First-principles data

When Al(CH₃CH(CH₂)CH₃)F on the Al-terminated Ni₂Al₃(101̄1) surface is calculated with rev-vdW-DF2, the shortest Al(adsorbate)–Al(surface) bond length is 2.68 Å, the minimum adsorbate–surface F–Al distance is 1.85 Å, the intramolecular Al–C bond length of the adsorbed species is 1.99 Å, the length of the longest C-C bond within the adsorbed species is 1.54 Å and the intramolecular Al–F bond length of the adsorbed species is 1.90 Å.

When Al(CH₂CHCH₂)Cl₂(ads) on NiAl(100) with Al termination is calculated with rev-vdW-DF2, the shortest Al(adsorbate)–Al(surface) bond length is 2.59 Å, the minimum adsorbate–surface C–Al distance is 2.03 Å, the minimum adsorbate–surface Cl–Al distance is 2.36 Å, the intramolecular Al–C bond length of the adsorbed species is 2.27 Å, the length of the longest C-C bond within the adsorbed species is 1.56 Å and the intramolecular Al–H bond length of the adsorbed species is 2.01 Å.